DFT results

Formula & Symmetry & Theory & Remark & Result \\
\hline
CsAlSeS & Ama2 & DFT-PBEsol & without LO-TO splitting & highest Γ-point phonon frequency 493 1/cm \\
Cd$_{3}$Mn$_{3}$S$_{2}$Se$_{4}$ & P-3m1 & PET-OMat-S (machine-learned potential) & not the ground state & K$_{0}$ 61 GPa \\
RuB2 & Pmmn & MS-B86bl & - & near-Fermi-level density of states (DOS, window half-width ≈ 0.2 eV) 0.197 states/eV per atom \\
Zr$_{4}$SnC$_{2}$Se & P-6m2 & DFT-HSE06 & - & formation energy -1.16 eV/atom \\